monoclinic Cd5Hg7S10Se2 (Pm, monoclinic) by HSE06 => calculated VBM–CBM gap 0.75 eV
TaSn2Se6, 2D form by HSE06 => density of states within about 0.4 eV of the Fermi energy 0.167 states/eV per atom
cubic PdCu2Al (110) surface (F-43m, cubic), film thickness 8.3 Å by PET-MAD-S 1.6 (machine-learned potential) => γ_surf 1.55 J m-2
Al6P5As (C222), Hg substituting for Al (next to 1 As and 3 P), 1 in 24 by HSE06 => calculated largest gap near EF 1.942 eV, calculated occupied-unoccupied gap 0.000 eV
tetragonal SrCa2Au (110) surface (P4mm, tetragonal), film thickness 5.3 Å by LDA (remark: doubtful: it includes the strain energy of another functional's geometry) => γ_surf 0.73 J m-2
rhombohedral Mg2YBiO6 (R3, rhombohedral), neutral V_O center (site 2 of 2), vs. pure elements, 40 atoms/cell by r²SCAN+D3(BJ)-ATM => defect formation energy 3.47 eV
monoclinic SnGe2 (100) surface (C2/m, monoclinic), slab thickness 18.9 Å, H-passivated by r2SCAN => centre-to-centre vertical distance between the film's highest and lowest atoms other than hydrogen 16.67 Å, minimum interatomic distance excluding H atoms 2.442 Å
monoclinic ordered Pb3CdSe0.5Te3.5 (Pm, monoclinic), neutral V_Pb center (site 1 of 6), vs. pure elements, 32 atoms/cell by r2SCAN => defect formation energy 1.97 eV
trigonal Hf6CN (P-31c, trigonal) by LDA (remark: doubtful: it includes the strain energy of another functional's geometry) => heat of formation -0.79 eV/atom
orthorhombic InAu2Sb (100) surface (Pmmn, orthorhombic), film thickness 4.4 Å by r²SCAN+rVV10 => density of states within about 0.2 eV of the Fermi energy 0.644 states/eV per atom
cubic MnTiF6 (001) surface (Fm-3m, cubic), film thickness 4.0 Å by HISS => E_vac − E_CBM 4.22 eV
trigonal Hf3S2SeTe3 (P31m, trigonal), 2D form, 3L by HSE06+D3(BJ) => calculated VBM–CBM gap 0.38 eV
tetragonal BeCdO2 (110) surface (I-42d, tetragonal), film thickness 6.5 Å by TASK => calculated lowest direct band-gap energy E_dir 3.301 eV
orthorhombic TiPt2Ga (Pmmn, orthorhombic), Al_Ga center, site fraction 1/8 by PBEsol => energy of substitution -0.56 eV
1T-TiSe2 (P-3m1), Si substituting for Ti, 1 in 9 by LDA (remark: doubtful: it includes the strain energy of another functional's geometry) => energy of substitution 2.94 eV
hexagonal V7PbAl4C4 (P-6m2, hexagonal), dopant pair: middle by PBEsol => minimum distance between the two lead atoms 3.737 Å
ZrTiCu2Si4 (P4mm), neutral Ti vacancy, 32-atom cell, from the pure elements by HSE06 (remark: doubtful: it includes the strain energy of another functional's geometry) => defect formation energy 3.98 eV
tetragonal Sc3IrRhSn (I4/mmm, tetragonal) by PBEsol => density of states within about 0.4 eV of the Fermi energy 0.503 states/eV per atom, formation energy referenced to the P4/mmm phases of Sc3Ir2Sn and Sc3Rh2Sn -4.740 meV atom⁻¹
cubic Mg2NiCu (Fm-3m, cubic), Ir_Cu center, site fraction 1/8 by optB88-vdW => density of states within about 0.4 eV of the Fermi energy 0.450 states/eV per atom
4Hb-TaS2 (P63/mmc), Rh substituting for Ta (site 1 of 2), 1 in 12 by r²SCAN+SOC => density of states within about 0.4 eV of the Fermi energy 0.465 states/eV per atom
TiV2Cr (P4/mmm), neutral Cr-on-Ti antisite, 32-atom cell, from the pure elements by PBEsol => defect formation energy 0.05 eV
monoclinic ordered Sc0.5In0.5N (C2/c, monoclinic) by r²SCAN-L => calculated largest gap near EF 1.946 eV, calculated occupied-unoccupied gap 1.946 eV
orthorhombic Sc6Ru4Ir (Imm2, orthorhombic) by PBEsol => bulk modulus K 133 GPa
orthorhombic CrFeIr6 (Pmma, orthorhombic) by PET-OMat-S (machine-learned potential) (remark: not the ground state) => volume 13.9 Å3/atom